{"compound": "Sn2Te3", "space_group": "R-3m", "method": "r2SCAN+rVV10", "density [g/cm³]": 6.47, "energy above competing phases [meV/atom]": -1, "cohesive energy [eV/atom]": 3.09, "states at Fermi level [per eV per atom]": 0.45}
{"compound": "Mo3Se4(21-31)", "space_group": "R-3", "method": "r2SCAN+rVV10", "surface energy [J/m²]": 0.6}
{"compound": "Nb2Be17", "space_group": "R-3m", "method": "r2SCAN", "lowest plasma frequency of any direction [eV]": 4.33, "highest plasma frequency of any direction [eV]": 4.64, "plasma frequency along a [eV]": 4.33, "plasma frequency along b [eV]": 4.33, "plasma frequency along c [eV]": 4.64, "root-mean-square Fermi velocity [10⁵ m/s]": 5.87}
{"compound": "VAsO4", "space_group": "Pbcn", "method": "DD-r2SCANH with spin-orbit coupling", "excess of the least direct gap over the band gap by DD-r2SCANH [eV]": 0.02}
{"compound": "Li2HgSiO4", "space_group": "I-42m", "method": "HSE06", "calculated band gap [eV]": 2.7}
{"compound": "MnF3", "space_group": "R-3c", "method": "r2SCAN", "density [g/cm³]": 3.43, "cohesive energy [eV/atom]": 4.31, "states at Fermi level [per eV per atom]": 0.05, "experimental value": "MnF3 (C2/c): cohesive energy = 4.12 eV per atom (heats of formation); MnF3 (triclinic, distorted rhombohedral, P-1): density = 3.66 g/cm³ (powder, X-ray diffraction)"}
{"compound": "Mg2HgS3", "space_group": "Fdd2", "method": "r2SCAN+rVV10", "bulk modulus [GPa]": 61}
{"compound": "o-MoRuP(210)", "method": "r2SCAN+rVV10", "work function [eV]": 4.7}
{"compound": "SrAg3As2", "space_group": "C2/m", "method": "r2SCAN", "magnetic moment [μB per atom]": 0.0}
{"compound": "Hf3Ge", "space_group": "Pm-3m", "method": "r2SCAN", "density [g/cm³]": 12.82, "energy above competing phases [meV/atom]": 265, "cohesive energy [eV/atom]": 6.01, "states at Fermi level [per eV per atom]": 0.58}
{"compound": "SmRhBi", "space_group": "Pnma", "system": "(100) surface", "method": "r2SCAN+rVV10", "surface energy [J/m²]": 1.3}
{"compound": "La2SbI2", "space_group": "P-3m1", "system": "(0001) surface", "method": "r2SCAN+rVV10", "surface energy [J/m²]": 0.1}
{"compound": "BaPd3Cu2", "space_group": "P6/mmm", "method": "PBEsol", "volume [Å³ per atom]": 18}
{"compound": "RbY3Pt8", "space_group": "R3m", "method": "r2SCAN", "magnetic moment [μB per atom]": 0.0}
{"compound": "InTaS2", "space_group": "P-6m2", "method": "PBEsol", "bulk modulus [GPa]": 61}
{"compound": "ScAu2In", "space_group": "Fm-3m", "system": "(110) surface", "method": "RPBE", "adsorption energy of H by RPBE [eV]": 0.20, "adsorption energy of CO by RPBE [eV]": -0.67, "adsorption energy of H less that of CO by RPBE [eV]": 0.87}